First-principles data

* cobalt at the coincidence-lattice interface of molybdenum (110) with the nitrogen-terminated (0001) face of WC-type TaN, solute occupying an Mo site 3.1 Å from the interface plane, one per 1.05 nm², surface cells matched 15:14, rotated by 0.4°, TaN strained 1.4% and -0.7%: r2SCAN (remark: not checked against measurements; an idealized interface, with no sites tried inside the TaN) dopant or impurity segregation energy, bulk Mo substitutional site as zero (negative if trapped) -0.34 eV
* hydroxylated bixbyite In2O3(111), with 3.4 bridging OH per nm², surface In atom (bonded to 5 O, and to N of the adsorbate; 1.3 Å below the adsorbate-free surface's top heavy atom; one of 2 alike) beside the adsorbed product of the step OH* + NH3 → NH2* + H2O, coverage 0.56 per nm²: HSE06 ΔSCF on r²SCAN+rVV10 geometries (remark: the product may have lower forms) In 3d5/2 binding energy shift relative to the substrate peak 0.14 eV
* TiB2 (titanium diboride) (P6/mmm), one Cl atom captured by the B monovacancy: PBEsol on rescaled r²SCAN geometries (remark: not checked against measurements) log10 of the vacancy-to-host-atom ratio at which half of the chlorine is trapped at 100 °C -91.4, log10 of the vacancy-to-host-atom ratio at which half of the chlorine is trapped at 400 °C -50.9, log10 of the vacancy-to-host-atom ratio at which half of the chlorine is trapped at 800 °C -32.1
* amorphous Si2N2O, reaction Si-N + HCl → Si-Cl + H-N of one molecule with one Si-N bond, at one 1.73 Å bond picked for a low transition state, with the attacked Si bonded to 1 O and 3 N, and the leaving N to 3 Si at angles of 93° and 156° to the bond: r²SCAN+rVV10 (remark: this method missed its lab check on reaction energies; a learned potential made the glass; the attacked bond doesn't fully break) reaction energy relative to the gas-phase molecule and the pristine glass (negative = exothermic) -0.02 eV
* isolated Ag adatom on single-layer MoSe2: transition-state theory on rev-vdW-DF2 with r²SCAN+rVV10's prefactor (remark: the same calculation in r2SCAN+rVV10 missed its lab check on barriers; only a scale, as the barrier is under 3 kT) per-path rate constant for hopping in the lowest-barrier direction at 25 °C 7.3e+10 s⁻¹, per-path rate constant for hopping in the lowest-barrier direction at 100 °C 1.2e+11 s⁻¹, per-path rate constant for hopping in the lowest-barrier direction at 250 °C 2.2e+11 s⁻¹, per-path rate constant for hopping in the lowest-barrier direction at 400 °C 3.1e+11 s⁻¹
* non-crystalline HfO2 layer over a non-crystalline InGaZn4O7 underlayer, Hf atom (bonded to 6 O at 2.02 to 2.35 Å and 1 F at 2.17 Å; bonded to the added F; 2.9 Å into the amorphous HfO2 from the interface) at an O vacancy with added F (charge +1; 1.8 Å into the amorphous HfO2 from the interface) in a stack: HSE06 ΔSCF (remark: atoms' shifts narrowly missed their lab check; one small model of the interface; the frozen core made Hf's shifts 21% too large in test molecules) core-level shift (CLS) of Hf 4f from its mean binding energy inside the pristine (defect-free) amorphous HfO2 0.29 eV
* 4H-SiC(0001), with one OH on each top Si atom, ordered monolayer of the aminosilane C8H21NSi (O-H* + R-SiMe2(NMe2) → O-SiMe2R* + HNMe2, R = butyl): rev-vdW-DF2 (remark: not checked against measurements; on the hexagonally stacked one of this polytype's two terraces; a small difference, which magnifies errors) incremental reaction energy per added molecule (2.04 → 2.44 nm⁻², negative if exothermic) 0.6 eV
* amorphous InGaZnO4, reaction Zn-O + NH3 → Zn-NH2 + H-O of one molecule with one Zn-O bond, at one 1.97 Å bond picked as typical, with the attacked Zn bonded to 5 O, and the leaving O to 1 Zn and 3 In at angles of 92°, 115° and 139° to the bond: PBE0-D3(BJ) on r²SCAN+rVV10 geometries (remark: not checked against measurements; a learned potential made the glass; other bonds change too; the search is unsure in glasses with a metal) insertion energy of the intact molecule from the gas phase to a site beside the bond in the empty glass -0.11 eV
* SiO2 on fully strained Si0.5Ge0.5(001) (a∥ = a_Si), Si dangling bond (backed by two Si and one Ge, a model of the Pb1 centre) near the interface, 1.0 Å into the Si0.5Ge0.5 from interface 1, total charge 0, reaction: Si• + HCl → Si-Cl + H: r2SCAN (remark: one path at one site in one model; a route with other bond changes is lower; only H's modes are counted; not checked against measurements) zero-point vibrational energy (ZPVE) correction to the forward barrier height, with H -0.176 eV, ΔZPE of the forward barrier for D -0.125 eV, ΔZPE‡_rev (H) 0.018 eV, zero-point contribution to the barrier of the back reaction with deuterium 0.012 eV, zero-point energy correction to the reaction energy, with hydrogen -0.194 eV, ZPE correction to the reaction energy (D) -0.137 eV
* Ti (titanium) (P6_3/mmc), S replacing Ti at the peak of the γ-surface path for a 1/3[-12-10] displacement on (10-10): RPBE on r²SCAN geometries (remark: not checked against measurements; a lower structure may be missing) segregation energy at the site closest to the fault plane (negative = bound) -0.139 eV, segregation energy at the lowest-energy site near the fault (negative = bound) -0.643 eV
* the gas-phase insertion Ti(N(CH3)2)2Cl2 + SiF2 → Ti(N(CH3)2)2(SiClF2)Cl: transition-state theory with Eckart tunneling on PBE0-D3(BJ)//ωB97X-D3(BJ) (remark: the same calculation in ωB97M-V missed its lab check on rates; a lower saddle may exist; overstated, as the saddle lies below the reactants; may be far slower at low pressure) log10 of the high-pressure-limit rate constant (cm³ molecule⁻¹ s⁻¹) at 100 °C -11.1, log10 of the high-pressure-limit rate constant (cm³ molecule⁻¹ s⁻¹) at 200 °C -12.0, log10 of the high-pressure-limit rate constant (cm³ molecule⁻¹ s⁻¹) at 300 °C -12.6, log10 of the high-pressure-limit rate constant (cm³ molecule⁻¹ s⁻¹) at 400 °C -12.9
* OsAl (Pm-3m): PBEsol + non-self-consistent spin-orbit coupling on rescaled r²SCAN geometries (remark: not checked against measurements) bulk Sharvin conductance per unit area in the [010] direction at 300 K 1.21 ×10¹⁵ S/m²
* bare Au(111), ordered monolayer of the phosphonic acid C18H39O3P (R-PO(OH)2 → RPO3* + H2, R = octadecyl), 3.43 molecules per nm², 1 per cell: rev-vdW-DF2 (remark: not checked against measurements; without the herringbone reconstruction) energy of reaction per attached molecule starting from the unfunctionalised substrate and the gas (negative if downhill) -0.17 eV, reaction energy per unit area relative to the uncoated surface and gas-phase molecules (negative = favorable) -0.6 eV/nm², WF of the uncoated surface 5.47 eV
* aqueous conversion of [TiO(C2H6O2)(H2O)3]²⁺ (distorted octahedral, singlet, ligand bound by 2 alcohol OH, protonated at coordinated alcohol O ×2) to [Ti(C2H5O2)(OH)(H2O)4]²⁺ (octahedral, singlet, ligand bound by 1 alcohol O, protonated at alcohol O), balanced by liquid water; ligand, in any protonation state: ethylene glycol: ωB97M-V/SMD//B3LYP-D4 with no outer waters (remark: not checked against measurements) standard free energy change ΔG° at 25 °C 9.3 kJ mol⁻¹
* single Hf-for-Si substitution in the top atomic plane of the Si/Ti-terminated C54-TiSi2(131) slab, crystal axes a, b, c in order of increasing length: BEEF-vdW on rescaled rev-vdW-DF2 geometries (remark: the same calculation in rev-vdW-DF2 missed its lab check on pure metals) substitutional formation energy E_form (Hf supplied by solid hafnium, Si removed to solid silicon) 1.20 eV, energy change on moving the impurity to this site from an equivalent site 4.6 Å below the surface -0.08 eV
* gaseous SiH3(iPr-amd), name: (N,N'-diisopropylacetamidinato)silane: binary-encounter-Bethe (BEB) theory on G0W0 levels//ωB97X-D3(BJ) (remark: not checked against measurements) total ionization cross section at an incident electron energy of 70 eV 31.7 Å², total ionization cross section at an incident electron energy of 100 eV 30.6 Å², total ionization cross section at an incident electron energy of 200 eV 24.0 Å², total ionization cross section at an incident electron energy of 500 eV 13.9 Å², total ionization cross section at an incident electron energy of 1000 eV 8.41 Å²